Simulation summary

[SCAN+rVV10] CaPS3 in #148, two-dimensional structure, 2-layer-thick film: ionization energy = 7.14 eV
[r2SCAN+D3(BJ)] bismuth selenide (Bi10Se3) in #166, Cl-on-Se substitution (Cl_Se) (3-fold site), substituted fraction x = 1/12: lattice constant a = 4.417 Å, lattice constant c = 75.93 Å, mean distance from the doped site to its 3 nearest neighbours = 2.972 Å, change in volume per atom = 0.402 %
[LDA] AuAg3 intermetallic in #12, (010)-oriented surface, film thickness 4.3 Å: work function = 4.70 eV
[r2SCAN] HfZrNi4Cu6 intermetallic in #71: mean distance from Hf to its 6 nearest neighbours = 2.716 Å
[r2SCAN] cesium rubidium bromide (CsRb4Br5) in #71, (100)-oriented surface, film thickness 9.8 Å: ionization energy = 5.66 eV
[LDA] Cu2HgS4Si in #31, Mo-on-Hg substitution (Mo_Hg), substituted fraction x = 1/4: net spin moment of the cell = 1.984 μB, largest spin moment on one atom = 1.627 μB
[PET-OMAD-S (machine-learned potential)] MgZnGa intermetallic in #187, Ag-on-Zn substitution (Ag_Zn), substituted fraction x = 1/12 (remark: doubtful: the cell's symmetry or starting geometry may have kept it from a lower structure): substitution energy = -0.31 eV
[SevenNet-l3i5 (machine-learned potential)] lutetium zirconium oxide (Lu2ZrO5) in #63, (001)-oriented surface, film thickness 16.1 Å: surface energy = 1.28 J/m2
[evGW@r2SCAN] Ge8S5Se2Te in #8 (remark: doubtful): median energy of the optical transitions = 1.911 eV
[PBE0] calcium gallium oxide (Ca2Ga2O5) in #46: calculated widest gap near the Fermi level = 4.744 eV, calculated gap between filled and empty levels = 4.744 eV
[HSE06] SnGe2Si2 in C2/m, (001) surface, 11.0 Å film, hydrogen-capped: calculated band gap = 1.42 eV
[r2SCAN] TiPd2 intermetallic in #139: density of states within about 0.4 eV of the Fermi level = 0.597 states/eV per atom
[r2SCAN] Fe2PtPdNi2 intermetallic in #123: formation energy = -0.09 eV/atom
[HSE06+D3(BJ)] zirconium titanium telluride (ZrTiTe4) in #10 (remark: doubtful): density of states within about 0.4 eV of the Fermi level = 0.233 states/eV per atom
[PBEsol] manganese ruthenium cobalt silicide (MnRuCoSi) in #216, neutral Co vacancy (V_Co), 32-atom cell, chemical potentials of the pure elements: formation energy = 1.46 eV
[HISS] Ca2Cu2Sn in C2/c: density of states within about 0.4 eV of the Fermi level = 0.241 states/eV per atom
[rVV10] scandium oxybromide (ScOBr) in #59, two-dimensional structure, 1-layer-thick film: calculated band gap = 3.17 eV
[r2SCAN] Al3AsB2P4(010) surface in #8, film thickness 3.6 Å: electron affinity = 3.83 eV
[r2SCAN] cadmium lead sulfide (Cd5PbS6) in #12: bulk modulus = 76 GPa
[vdW-DF3-opt2] cobalt niobium germanide (CoNbGe2) in #129, (100)-oriented surface, film thickness 9.2 Å: density of states within about 0.2 eV of the Fermi level = 0.633 states/eV per atom
[HSE06] cesium gallium phosphide (Cs3GaP2) in #14 (remark: doubtful: it includes the strain energy of another functional's geometry): formation energy = -0.47 eV/atom
[HSE06] TaNbCo2Cu2 intermetallic in #8, neutral Cu vacancy (V_Cu) (next to 1 Co and 5 Cu), 36-atom cell, chemical potentials of the pure elements (remark: doubtful: it includes the strain energy of another functional's geometry): formation energy = 0.68 eV
[N12] Sr2PtZn in P21/m, (100) surface, 17.3 Å film: density of states within about 0.2 eV of the Fermi level = 0.514 states/eV per atom
[HSE06] C2InSSc4(11-20) surface in #187, film thickness 5.0 Å: density of states within about 0.2 eV of the Fermi level = 0.227 states/eV per atom